Relaxed structures from a DFT study of Mo on Si's site at the C core of the basal 30° Shockley partial in SiC (P63mc)

They can include metastable forms and reference structures, such as a clean host or a free molecule. Learned potentials proposed many of the starting structures, and made any amorphous part.

The defect in the dipole's cell (C448MoSi447, charge +1, net moment 1 μB), relaxed in r2SCAN:
896
Lattice="19.1785 -20.1684 -0.681 18.2296 20.1684 0.7312 0 0 12.3107" pbc="T T T"
Si 20.82 -2.2 0.131
C 15.376 -0.335 0.066
Mo 11.806 0.318 0.108
C 17.269 -17.957 0.194
Si 20.831 -17.332 0.198
C 20.897 -5.353 0.241
Si 19.107 -4.731 0.228
C 19.052 -2.835 0.155
C 24.432 -2.799 0.184
Si 15.486 -2.23 0.187
Si 26.209 -2.136 0.196
C 15.551 -15.436 0.287
C 20.885 -15.442 0.252
Si 19.11 -14.809 0.262
C 19.139 -12.914 0.292
C 24.495 -12.92 0.316
Si 15.584 -12.291 0.325
Si 20.922 -12.288 0.293
C 15.592 -10.406 0.325
C 20.931 -10.397 0.303
Si 17.369 -9.775 0.302
Si 22.712 -9.76 0.324
C 17.362 -7.881 0.284
C 22.706 -7.859 0.317
Si 15.583 -7.267 0.299
Si 20.919 -7.244 0.284
C 15.561 -5.38 0.27
Si 13.781 -4.769 0.313
Si 24.474 -4.695 0.278
C 13.73 -2.87 0.273
C 13.805 -12.906 0.365
Si 26.282 -12.298 0.362
C 10.256 -10.392 0.428
C 26.285 -10.397 0.385
Si 12.036 -9.779 0.376
C 12.033 -7.894 0.358
Si 10.253 -7.289 0.418
Si 26.284 -7.208 0.392
C 10.251 -5.409 0.428
C 26.28 -5.297 0.359
Si 10.243 -2.37 0.441
C 10.223 -0.508 0.445
Si 28.068 -9.762 0.451
C 28.066 -7.852 0.477
Si 8.474 -4.795 0.51
Si 29.895 -4.697 0.544
C 31.673 -5.349 0.598
C 8.479 -2.911 0.567
C 29.94 -2.8 0.605
C 3.225 -2.842 0.671
Si 5.003 -2.22 0.658
Si 31.753 -2.191 0.692
Si 8.586 0.286 0.748
C 5.09 -0.324 0.752
C 31.879 -0.297 0.839
Si 3.33 0.314 0.779
Si 35.42 0.321 0.841
Si 30.142 0.344 0.912
C 3.425 2.204 0.878
C 8.815 2.147 1.008
C 30.201 2.242 1.026
Si 7.019 2.812 0.95
Si 33.738 2.844 0.963
C 7.076 4.701 1
Si 5.29 5.349 0.969
Si 28.479 2.971 1.142
Si 10.684 5.309 1.123
Si 32.016 5.372 1.07
C 10.686 7.217 1.123
C 28.489 4.826 1.164
Si 26.709 5.419 1.241
C 26.707 7.297 1.232
Si 12.47 7.86 1.203
Si 28.487 7.902 1.173
C 12.463 9.756 1.215
Si 24.925 10.398 1.229
C 24.928 12.281 1.226
Si 12.472 12.926 1.248
C 24.997 2.252 1.314
C 12.491 4.692 1.25
C 23.181 4.753 1.321
Si 16.078 5.352 1.322
Si 21.404 5.373 1.34
C 16.05 7.246 1.28
C 21.383 7.265 1.308
Si 17.828 7.878 1.302
Si 23.153 7.896 1.284
C 17.817 9.766 1.292
C 23.148 9.776 1.267
Si 14.248 10.393 1.261
Si 19.596 10.4 1.293
C 14.252 12.292 1.282
C 19.603 12.293 1.302
Si 17.827 12.916 1.31
Si 23.158 12.909 1.273
C 17.853 14.805 1.342
C 23.176 14.794 1.305
Si 16.081 15.439 1.341
Si 21.41 15.432 1.341
Si 25.074 0.353 1.435
C 14.337 2.183 1.416
C 19.703 2.215 1.423
Si 12.535 2.811 1.381
Si 17.918 2.837 1.421
Si 23.223 2.865 1.37
C 17.863 4.725 1.353
C 16.133 17.334 1.403
Si 17.922 17.964 1.421
C 23.342 -0.297 1.523
Si 19.808 0.319 1.528
C 18.003 19.859 1.5
C 18.055 -0.324 1.564
Si 14.494 0.288 1.611
C 19.93 -17.959 1.724
Si 18.164 -17.329 1.742
C 16.392 -2.851 1.726
C 21.731 -2.823 1.692
Si 18.152 -2.214 1.68
Si 23.502 -2.181 1.687
C 18.213 -15.44 1.795
Si 16.444 -14.807 1.825
Si 21.784 -14.811 1.801
C 21.815 -12.913 1.83
Si 18.25 -12.291 1.835
C 18.26 -10.403 1.84
Si 20.038 -9.768 1.839
C 14.699 -7.889 1.848
C 20.031 -7.872 1.824
Si 18.249 -7.257 1.816
C 18.226 -5.367 1.779
C 23.582 -5.333 1.819
Si 16.444 -4.747 1.791
Si 21.783 -4.718 1.774
C 27.207 -2.72 1.816
Si 12.848 -2.292 1.843
C 12.753 -0.413 1.788
C 16.47 -12.914 1.855
Si 12.923 -12.279 1.915
Si 23.601 -12.288 1.853
C 12.927 -10.401 1.907
C 23.608 -10.393 1.87
Si 14.704 -9.779 1.868
Si 25.391 -9.755 1.915
C 25.387 -7.845 1.92
Si 12.919 -7.283 1.886
Si 23.597 -7.228 1.861
C 12.905 -5.399 1.873
Si 27.191 -4.652 1.904
Si 9.363 -9.779 1.976
C 9.362 -7.9 1.963
Si 7.587 -7.282 2.027
Si 28.965 -7.22 2.034
Si 11.126 -4.798 1.966
C 11.095 -2.895 1.996
C 7.595 -5.404 2.055
C 28.975 -5.316 2.052
Si 5.833 -4.753 2.114
Si 7.643 -2.257 2.147
Si 29.052 -2.158 2.145
Si 32.581 -4.721 2.161
C 5.867 -2.858 2.178
C 32.632 -2.824 2.229
Si 2.348 -2.208 2.221
Si 34.431 -2.2 2.269
C 7.748 -0.358 2.272
C 2.424 -0.312 2.297
Si 0.667 0.319 2.319
Si 5.981 0.297 2.314
Si 27.635 0.55 2.348
C 34.52 -0.306 2.368
Si 32.761 0.329 2.404
Si 4.328 2.829 2.438
C 29.274 -0.293 2.456
C 6.107 2.185 2.457
C 32.844 2.219 2.497
C 4.386 4.72 2.492
Si 9.765 2.741 2.63
Si 31.091 2.86 2.567
C 9.787 4.652 2.628
C 31.124 4.749 2.615
Si 7.991 5.32 2.563
C 8.004 7.228 2.586
C 27.619 2.368 2.705
Si 29.369 5.416 2.695
C 29.375 7.294 2.704
Si 9.788 7.857 2.654
C 9.785 9.759 2.679
Si 11.567 10.397 2.745
Si 25.851 2.917 2.824
C 25.826 4.79 2.798
Si 13.398 5.337 2.798
Si 24.053 5.396 2.844
C 13.373 7.233 2.756
C 18.72 7.255 2.847
C 24.041 7.282 2.821
Si 15.155 7.87 2.807
Si 20.493 7.885 2.845
Si 25.816 7.901 2.778
C 15.143 9.76 2.805
C 20.485 9.771 2.83
C 25.814 9.776 2.76
Si 16.925 10.396 2.829
Si 22.261 10.402 2.811
C 11.569 12.303 2.772
C 16.931 12.292 2.844
C 22.267 12.291 2.814
Si 15.152 12.917 2.831
Si 20.495 12.915 2.842
C 11.599 2.12 2.884
C 22.355 2.23 2.927
Si 15.246 2.826 2.948
Si 20.578 2.848 2.948
C 15.19 4.713 2.861
C 20.526 4.736 2.89
Si 18.746 5.362 2.885
C 15.178 14.809 2.864
C 20.517 14.802 2.874
Si 18.749 15.437 2.891
C 18.796 17.331 2.949
C 26.053 -0.247 2.989
Si 22.448 0.335 3.042
C 17.04 2.204 2.97
C 15.431 -0.343 3.135
C 20.7 -0.312 3.087
Si 17.17 0.309 3.088
C 19.052 -2.836 3.234
Si 20.818 -2.2 3.21
C 17.268 -17.957 3.271
Si 20.828 -17.33 3.276
C 20.883 -15.44 3.33
Si 19.109 -14.809 3.34
C 15.573 -5.388 3.347
C 20.897 -5.354 3.32
Si 19.108 -4.732 3.306
C 24.448 -2.786 3.26
Si 15.508 -2.235 3.262
Si 26.237 -2.116 3.28
Si 11.792 0.233 3.316
C 15.551 -15.435 3.364
C 13.805 -12.906 3.442
C 19.139 -12.914 3.37
C 24.496 -12.92 3.393
Si 15.584 -12.292 3.402
Si 20.922 -12.288 3.371
Si 26.285 -12.302 3.439
C 15.593 -10.408 3.401
C 20.931 -10.398 3.381
Si 17.37 -9.777 3.38
Si 22.712 -9.761 3.402
C 12.033 -7.902 3.436
C 17.366 -7.885 3.361
C 22.705 -7.861 3.395
Si 15.588 -7.273 3.377
Si 20.919 -7.245 3.362
C 26.282 -5.297 3.435
Si 13.796 -4.785 3.393
Si 24.479 -4.688 3.355
C 13.767 -2.897 3.351
C 10.255 -10.393 3.506
C 26.286 -10.4 3.462
Si 12.036 -9.783 3.453
Si 28.068 -9.763 3.528
Si 10.251 -7.303 3.492
Si 26.284 -7.208 3.469
C 10.246 -5.434 3.503
C 28.066 -7.852 3.554
Si 8.475 -4.799 3.593
Si 29.893 -4.698 3.627
Si 10.231 -2.335 3.613
C 31.672 -5.349 3.676
C 8.474 -2.92 3.659
C 3.215 -2.844 3.746
C 29.936 -2.802 3.695
Si 4.989 -2.221 3.734
Si 31.748 -2.186 3.776
C 5.059 -0.325 3.819
Si 3.312 0.315 3.849
C 31.86 -0.293 3.935
Si 8.581 0.263 3.877
Si 35.421 0.321 3.918
Si 30.102 0.352 4.007
C 3.419 2.205 3.956
Si 7.025 2.809 4.032
Si 33.738 2.845 4.04
Si 5.292 5.349 4.046
C 8.806 2.14 4.095
C 30.204 2.24 4.111
C 7.077 4.699 4.079
Si 32.017 5.372 4.148
C 10.215 -0.515 4.163
Si 28.473 2.927 4.229
C 28.485 4.802 4.245
Si 10.697 5.304 4.197
C 10.689 7.215 4.199
C 12.501 4.686 4.32
Si 26.711 5.413 4.319
C 26.707 7.293 4.31
Si 12.471 7.859 4.28
Si 28.486 7.902 4.251
C 12.463 9.756 4.292
C 23.148 9.776 4.344
Si 14.248 10.393 4.338
Si 24.925 10.397 4.307
C 24.927 12.279 4.304
Si 12.472 12.926 4.326
Si 23.157 12.907 4.35
C 24.997 2.261 4.389
Si 12.543 2.795 4.418
Si 23.224 2.866 4.445
C 17.864 4.725 4.432
C 23.18 4.753 4.398
Si 16.079 5.352 4.4
Si 21.404 5.373 4.417
C 16.051 7.246 4.357
C 21.382 7.265 4.386
Si 17.828 7.878 4.38
Si 23.153 7.896 4.361
C 17.817 9.766 4.37
Si 19.596 10.399 4.371
C 14.253 12.292 4.36
C 19.603 12.293 4.38
Si 17.827 12.916 4.388
C 17.853 14.805 4.42
C 23.172 14.791 4.381
Si 16.081 15.439 4.418
Si 21.407 15.431 4.418
Si 25.113 0.37 4.496
C 14.36 2.187 4.486
C 19.706 2.215 4.503
Si 17.922 2.837 4.5
C 16.133 17.334 4.48
Si 17.921 17.964 4.499
C 23.362 -0.288 4.585
Si 19.809 0.32 4.611
C 18.003 19.859 4.578
C 12.862 -0.378 4.747
C 18.058 -0.322 4.65
Si 14.552 0.292 4.655
C 19.929 -17.959 4.802
Si 18.163 -17.329 4.82
C 16.398 -2.851 4.809
C 21.734 -2.82 4.768
Si 18.155 -2.213 4.762
Si 23.507 -2.173 4.76
C 18.213 -15.44 4.874
Si 16.443 -14.807 4.904
Si 21.784 -14.809 4.878
C 16.469 -12.914 4.934
C 21.815 -12.912 4.908
Si 18.25 -12.292 4.914
Si 23.602 -12.29 4.931
C 18.259 -10.404 4.919
C 23.608 -10.394 4.948
Si 14.708 -9.785 4.946
Si 20.038 -9.769 4.917
C 14.708 -7.901 4.925
C 20.031 -7.873 4.903
Si 18.25 -7.257 4.894
Si 23.597 -7.228 4.937
C 12.931 -5.434 4.948
C 18.228 -5.368 4.858
C 23.583 -5.333 4.893
Si 16.447 -4.747 4.871
Si 21.785 -4.716 4.851
C 27.197 -2.73 4.897
Si 12.883 -2.28 4.885
Si 12.923 -12.28 4.992
C 12.929 -10.402 4.985
Si 25.391 -9.756 4.992
C 9.361 -7.902 5.043
C 25.388 -7.845 4.997
Si 12.932 -7.301 4.963
Si 11.157 -4.854 5.022
Si 27.188 -4.655 4.982
C 11.175 -3.021 5.026
Si 9.363 -9.78 5.055
Si 7.586 -7.283 5.106
Si 28.964 -7.222 5.112
C 7.589 -5.408 5.132
C 28.973 -5.32 5.13
Si 5.827 -4.758 5.19
Si 32.583 -4.722 5.238
Si 7.601 -2.253 5.215
Si 29.023 -2.147 5.224
C 5.843 -2.869 5.253
C 32.637 -2.827 5.305
Si 2.348 -2.208 5.301
Si 34.434 -2.201 5.346
C 7.611 -0.359 5.325
C 2.426 -0.312 5.381
C 34.528 -0.306 5.444
Si 0.666 0.319 5.4
Si 5.921 0.304 5.386
C 29.161 -0.262 5.517
Si 32.774 0.33 5.473
C 6.096 2.19 5.533
Si 4.325 2.835 5.516
C 32.848 2.22 5.575
Si 31.095 2.862 5.642
C 4.384 4.723 5.569
Si 7.998 5.316 5.638
Si 9.796 2.744 5.689
C 9.795 4.655 5.702
C 31.125 4.75 5.692
C 8.006 7.226 5.663
Si 9.79 7.856 5.729
C 27.59 2.372 5.779
Si 29.37 5.418 5.764
C 13.373 7.233 5.833
C 29.376 7.294 5.779
C 9.785 9.759 5.756
C 25.813 9.776 5.838
Si 11.568 10.397 5.822
C 11.569 12.302 5.85
C 10.251 -0.524 5.917
C 11.641 2.152 5.941
Si 25.836 2.928 5.899
C 15.19 4.715 5.94
C 25.82 4.797 5.877
Si 13.396 5.335 5.869
Si 24.05 5.399 5.922
C 18.72 7.255 5.925
C 24.039 7.283 5.899
Si 15.154 7.87 5.885
Si 20.493 7.885 5.923
Si 25.816 7.901 5.855
C 15.143 9.76 5.883
C 20.485 9.771 5.908
Si 16.925 10.396 5.906
Si 22.261 10.402 5.889
C 16.932 12.292 5.921
C 22.267 12.291 5.892
Si 15.153 12.917 5.909
Si 20.495 12.915 5.92
C 15.179 14.808 5.942
C 25.947 -0.284 6.045
C 17.041 2.206 6.05
C 22.359 2.23 6.006
Si 15.246 2.827 6.019
Si 20.58 2.848 6.027
C 20.527 4.736 5.969
Si 18.747 5.362 5.964
C 20.517 14.802 5.952
Si 18.748 15.437 5.969
C 18.795 17.331 6.028
Si 22.46 0.336 6.113
Si 27.589 0.554 6.142
C 15.423 -0.336 6.222
C 20.709 -0.311 6.165
Si 11.882 0.262 6.178
Si 17.165 0.31 6.175
C 19.055 -2.835 6.314
C 24.431 -2.799 6.339
Si 15.507 -2.227 6.341
Si 20.821 -2.2 6.288
C 17.268 -17.957 6.351
Si 20.829 -17.331 6.355
C 15.551 -15.436 6.443
C 20.884 -15.441 6.407
Si 19.109 -14.809 6.417
C 19.139 -12.914 6.448
Si 20.922 -12.289 6.448
C 17.365 -7.883 6.44
Si 20.919 -7.245 6.439
C 15.57 -5.383 6.426
C 20.899 -5.354 6.397
Si 19.109 -4.731 6.384
Si 24.473 -4.694 6.433
C 13.761 -2.877 6.425
Si 26.209 -2.136 6.352
C 13.805 -12.906 6.521
C 24.499 -12.924 6.471
Si 15.584 -12.293 6.482
C 15.593 -10.408 6.481
C 20.931 -10.398 6.459
C 26.286 -10.4 6.539
Si 12.036 -9.784 6.532
Si 17.37 -9.776 6.458
Si 22.712 -9.761 6.48
C 12.033 -7.902 6.513
C 22.706 -7.86 6.473
Si 15.587 -7.27 6.454
Si 26.284 -7.208 6.547
C 26.28 -5.297 6.514
Si 13.793 -4.773 6.465
Si 10.258 -2.335 6.495
C 10.255 -10.395 6.585
Si 28.068 -9.763 6.605
C 28.066 -7.852 6.632
Si 10.251 -7.3 6.573
C 10.248 -5.431 6.575
Si 8.48 -4.792 6.658
Si 29.895 -4.697 6.699
C 8.491 -2.909 6.702
C 31.673 -5.349 6.753
C 3.216 -2.845 6.827
C 29.94 -2.8 6.76
Si 4.991 -2.221 6.814
Si 31.753 -2.191 6.847
Si 8.666 0.241 6.772
C 5.06 -0.326 6.914
Si 3.314 0.315 6.94
C 31.88 -0.297 6.994
Si 35.419 0.321 6.998
C 3.42 2.205 7.034
Si 30.142 0.344 7.067
C 8.848 2.115 7.15
Si 7.045 2.791 7.097
Si 33.737 2.844 7.119
Si 5.298 5.342 7.122
C 30.201 2.242 7.182
C 7.087 4.688 7.153
Si 32.016 5.372 7.226
Si 7.108 7.866 7.196
Si 28.479 2.97 7.298
C 28.489 4.826 7.319
Si 10.696 5.308 7.272
C 10.688 7.218 7.278
Si 28.486 7.9 7.329
C 12.5 4.696 7.399
Si 26.709 5.419 7.396
C 16.051 7.247 7.436
C 26.706 7.296 7.388
Si 12.471 7.861 7.356
Si 23.153 7.896 7.44
C 12.463 9.757 7.369
C 17.817 9.766 7.447
C 23.148 9.776 7.423
Si 14.248 10.393 7.416
Si 19.596 10.4 7.449
Si 24.925 10.396 7.385
C 14.253 12.292 7.438
C 24.927 12.279 7.383
Si 12.472 12.926 7.404
Si 23.157 12.907 7.429
C 24.997 2.252 7.47
Si 12.54 2.808 7.477
Si 23.223 2.865 7.526
C 17.863 4.726 7.51
C 23.18 4.753 7.477
Si 16.078 5.353 7.477
Si 21.404 5.373 7.496
C 21.382 7.264 7.464
Si 17.828 7.878 7.458
C 19.603 12.293 7.458
Si 17.827 12.916 7.466
C 17.853 14.805 7.498
C 23.172 14.79 7.461
Si 16.081 15.439 7.497
Si 21.408 15.43 7.497
Si 25.074 0.353 7.592
C 14.35 2.193 7.562
C 19.705 2.215 7.581
Si 17.92 2.838 7.578
C 16.132 17.334 7.559
Si 17.921 17.964 7.578
C 18.058 -0.322 7.729
C 23.343 -0.297 7.681
Si 14.492 0.3 7.718
Si 19.81 0.32 7.689
C 18.001 19.859 7.659
C 21.731 -2.822 7.85
Si 18.154 -2.212 7.841
Si 23.503 -2.181 7.844
C 12.739 -0.359 7.776
C 19.93 -17.959 7.88
Si 18.164 -17.329 7.898
C 18.227 -5.367 7.936
Si 16.445 -4.745 7.948
Si 21.784 -4.718 7.93
C 16.395 -2.848 7.888
Si 12.846 -2.252 7.943
C 18.214 -15.44 7.951
Si 16.444 -14.807 7.981
Si 21.787 -14.812 7.955
C 16.47 -12.914 8.012
C 21.816 -12.915 7.985
Si 18.25 -12.292 7.992
Si 23.602 -12.29 8.007
C 18.26 -10.403 7.997
C 23.608 -10.394 8.025
Si 14.704 -9.779 8.023
Si 20.038 -9.768 7.995
C 14.699 -7.889 8.002
C 20.031 -7.872 7.98
Si 12.919 -7.282 8.038
Si 18.249 -7.256 7.972
Si 23.597 -7.228 8.016
C 12.906 -5.399 8.02
C 23.582 -5.333 7.974
C 27.207 -2.72 7.971
Si 12.923 -12.279 8.071
C 12.928 -10.401 8.064
Si 9.363 -9.778 8.133
Si 25.391 -9.755 8.068
C 9.362 -7.9 8.122
C 25.387 -7.845 8.075
Si 11.13 -4.79 8.085
Si 27.191 -4.652 8.059
C 11.104 -2.893 8.072
Si 7.588 -7.28 8.181
Si 28.965 -7.22 8.189
C 7.597 -5.403 8.205
C 28.975 -5.316 8.207
Si 5.836 -4.753 8.265
Si 32.581 -4.721 8.317
C 5.871 -2.859 8.324
Si 7.651 -2.257 8.277
Si 29.052 -2.158 8.3
C 32.632 -2.824 8.385
Si 2.349 -2.208 8.38
Si 34.431 -2.2 8.425
C 7.782 -0.363 8.357
Si 6.005 0.293 8.44
C 2.425 -0.313 8.462
C 34.52 -0.306 8.525
Si 0.667 0.319 8.48
Si 27.635 0.55 8.503
C 29.274 -0.293 8.611
Si 32.761 0.329 8.56
C 6.119 2.18 8.604
Si 4.337 2.825 8.589
C 4.39 4.716 8.645
C 32.844 2.219 8.653
Si 31.091 2.86 8.723
Si 7.995 5.318 8.713
C 8.005 7.227 8.741
Si 9.781 2.743 8.759
C 9.789 4.655 8.777
C 31.124 4.749 8.771
Si 9.788 7.859 8.806
C 9.785 9.76 8.834
C 27.619 2.368 8.861
Si 13.396 5.344 8.941
Si 29.369 5.416 8.851
C 13.373 7.239 8.911
C 29.375 7.294 8.86
Si 25.817 7.902 8.933
C 25.814 9.776 8.916
Si 11.568 10.397 8.899
C 11.569 12.303 8.927
C 11.625 2.167 9.009
Si 25.851 2.917 8.98
C 15.187 4.715 9.018
C 20.525 4.736 9.047
C 25.826 4.791 8.953
Si 18.746 5.362 9.042
Si 24.054 5.396 9
C 18.719 7.255 9.004
C 24.041 7.282 8.976
Si 15.155 7.872 8.963
Si 20.493 7.885 9.001
C 15.143 9.761 8.961
C 20.485 9.771 8.986
Si 16.925 10.397 8.984
Si 22.261 10.402 8.967
C 16.931 12.292 8.999
C 22.267 12.291 8.971
Si 15.152 12.917 8.987
Si 20.495 12.915 8.998
C 15.178 14.809 9.02
C 20.517 14.802 9.031
Si 18.749 15.436 9.047
C 26.054 -0.247 9.145
C 17.032 2.205 9.128
C 22.354 2.23 9.084
Si 15.239 2.828 9.093
Si 20.577 2.848 9.106
C 18.797 17.331 9.107
C 20.699 -0.312 9.246
Si 11.814 0.293 9.244
Si 17.15 0.31 9.244
Si 22.447 0.335 9.2
C 15.392 -0.336 9.282
C 17.269 -17.957 9.427
Si 20.833 -17.333 9.43
C 19.051 -2.835 9.394
C 24.449 -2.786 9.416
Si 15.492 -2.229 9.413
Si 20.817 -2.2 9.368
Si 26.237 -2.116 9.436
C 15.551 -15.435 9.52
C 20.886 -15.443 9.484
Si 19.111 -14.81 9.495
C 19.14 -12.914 9.525
C 24.496 -12.92 9.548
Si 20.923 -12.289 9.525
C 20.931 -10.398 9.536
Si 17.369 -9.775 9.536
C 17.362 -7.881 9.517
Si 15.584 -7.267 9.531
Si 20.918 -7.245 9.518
C 15.563 -5.38 9.502
C 20.896 -5.354 9.476
Si 13.784 -4.771 9.537
Si 19.107 -4.731 9.463
Si 24.48 -4.688 9.51
C 13.739 -2.875 9.486
C 13.806 -12.906 9.599
Si 15.584 -12.291 9.558
Si 26.283 -12.298 9.591
C 15.592 -10.406 9.558
C 26.285 -10.398 9.617
Si 12.036 -9.779 9.609
Si 22.712 -9.761 9.557
C 12.033 -7.894 9.59
C 22.705 -7.861 9.551
Si 10.253 -7.288 9.644
Si 26.284 -7.208 9.624
C 10.25 -5.41 9.647
C 26.282 -5.297 9.59
C 10.238 -0.5 9.632
C 10.256 -10.391 9.663
Si 28.068 -9.762 9.683
C 28.066 -7.852 9.709
Si 8.475 -4.791 9.74
Si 10.235 -2.332 9.654
C 31.672 -5.349 9.831
Si 29.893 -4.698 9.782
C 8.48 -2.914 9.796
C 3.227 -2.842 9.902
C 29.936 -2.802 9.85
Si 5.007 -2.222 9.885
Si 31.748 -2.186 9.932
C 5.102 -0.325 9.97
Si 3.336 0.313 10.005
Si 8.635 0.276 9.973
C 31.859 -0.293 10.091
Si 35.422 0.321 10.075
C 3.428 2.202 10.109
Si 30.101 0.352 10.162
C 8.821 2.15 10.235
Si 7.029 2.81 10.176
Si 33.738 2.845 10.196
C 7.078 4.7 10.231
Si 5.292 5.348 10.199
C 30.204 2.24 10.266
Si 10.687 5.315 10.347
Si 32.017 5.372 10.303
Si 28.473 2.927 10.385
C 28.485 4.802 10.401
C 10.686 7.221 10.354
Si 12.47 7.861 10.435
Si 28.486 7.904 10.407
C 12.463 9.757 10.448
C 24.997 2.261 10.544
Si 12.532 2.833 10.529
C 12.495 4.708 10.473
Si 26.711 5.414 10.474
C 16.049 7.246 10.514
C 21.382 7.265 10.541
C 26.708 7.294 10.466
Si 17.827 7.878 10.535
Si 23.153 7.897 10.517
C 17.817 9.766 10.525
C 23.149 9.777 10.5
Si 14.248 10.394 10.494
Si 19.596 10.4 10.526
Si 24.926 10.399 10.462
C 14.252 12.292 10.516
C 19.603 12.293 10.536
C 24.929 12.282 10.459
Si 12.472 12.926 10.481
Si 17.827 12.916 10.544
Si 23.158 12.909 10.505
C 23.177 14.794 10.536
C 14.333 2.193 10.643
Si 23.224 2.866 10.601
C 17.861 4.725 10.588
C 23.18 4.754 10.553
Si 16.076 5.352 10.555
Si 21.404 5.374 10.573
C 17.853 14.805 10.576
Si 16.081 15.439 10.574
Si 21.411 15.432 10.573
C 16.133 17.334 10.636
C 23.363 -0.289 10.74
Si 25.113 0.37 10.652
C 19.7 2.215 10.66
Si 17.915 2.837 10.656
Si 17.922 17.964 10.655
C 18.003 19.859 10.736
C 12.766 -0.402 10.829
C 18.04 -0.323 10.805
Si 14.51 0.302 10.801
Si 19.799 0.319 10.766
C 21.734 -2.82 10.924
Si 18.145 -2.213 10.917
Si 23.507 -2.173 10.916
C 19.933 -17.96 10.957
Si 18.165 -17.33 10.975
C 18.214 -15.441 11.028
Si 21.785 -14.811 11.033
Si 18.247 -7.255 11.05
C 18.222 -5.365 11.013
C 23.583 -5.333 11.048
Si 16.438 -4.744 11.025
Si 21.785 -4.716 11.006
C 16.381 -2.846 10.964
Si 12.845 -2.298 11.029
Si 16.444 -14.807 11.059
C 16.47 -12.914 11.089
C 21.815 -12.913 11.063
Si 12.923 -12.278 11.147
Si 18.25 -12.291 11.069
Si 23.601 -12.289 11.085
C 12.927 -10.399 11.141
C 18.259 -10.403 11.074
C 23.608 -10.393 11.103
Si 14.705 -9.779 11.101
Si 20.037 -9.768 11.072
Si 25.391 -9.754 11.147
C 14.7 -7.89 11.08
C 20.029 -7.872 11.058
Si 12.923 -7.284 11.117
Si 23.597 -7.228 11.092
C 12.912 -5.404 11.1
Si 27.189 -4.656 11.137
C 27.198 -2.73 11.052
Si 9.365 -9.773 11.21
C 9.365 -7.89 11.198
C 25.388 -7.844 11.153
Si 11.134 -4.814 11.175
C 11.113 -2.942 11.183
Si 7.588 -7.28 11.26
Si 28.964 -7.222 11.267
C 7.595 -5.403 11.286
C 28.973 -5.32 11.286
Si 5.833 -4.753 11.345
Si 32.583 -4.722 11.393
C 5.865 -2.86 11.408
Si 7.634 -2.253 11.365
Si 29.022 -2.147 11.379
C 32.637 -2.827 11.46
Si 2.355 -2.208 11.455
Si 34.433 -2.201 11.501
C 7.72 -0.353 11.482
C 2.439 -0.312 11.533
Si 5.976 0.301 11.534
C 34.527 -0.306 11.599
Si 0.674 0.318 11.554
Si 32.773 0.331 11.629
C 29.161 -0.262 11.672
C 6.109 2.189 11.685
C 32.847 2.22 11.73
Si 4.331 2.831 11.668
C 4.387 4.721 11.723
Si 9.724 2.788 11.836
Si 31.095 2.862 11.797
C 31.125 4.751 11.848
Si 7.98 5.333 11.793
C 8 7.235 11.819
C 27.59 2.372 11.934
C 9.772 4.68 11.857
Si 29.37 5.419 11.919
C 29.376 7.295 11.934
Si 9.787 7.859 11.885
C 9.785 9.76 11.912
C 25.82 4.798 12.032
Si 13.393 5.336 12.026
C 13.371 7.233 11.991
Si 15.153 7.869 12.041
Si 25.817 7.903 12.01
C 15.142 9.76 12.038
C 25.816 9.779 11.993
Si 11.568 10.397 11.978
Si 22.262 10.403 12.044
C 11.568 12.302 12.005
C 22.268 12.293 12.047
C 11.574 2.266 12.083
Si 25.837 2.928 12.054
C 15.184 4.712 12.097
C 20.526 4.736 12.123
Si 18.747 5.362 12.119
Si 24.05 5.4 12.077
C 18.72 7.255 12.08
C 24.041 7.284 12.054
Si 20.494 7.885 12.078
C 20.485 9.771 12.063
Si 16.925 10.396 12.062
C 16.931 12.291 12.077
Si 15.152 12.917 12.065
Si 20.495 12.916 12.075
C 15.179 14.808 12.097
C 20.519 14.804 12.108
Si 18.75 15.437 12.124
C 25.947 -0.284 12.201
C 17.027 2.204 12.206
C 22.358 2.23 12.16
Si 15.233 2.826 12.178
Si 20.579 2.847 12.182
C 18.8 17.332 12.183
C 20.707 -0.312 12.317
Si 17.142 0.309 12.328
Si 22.458 0.335 12.267
Si 27.589 0.554 12.297
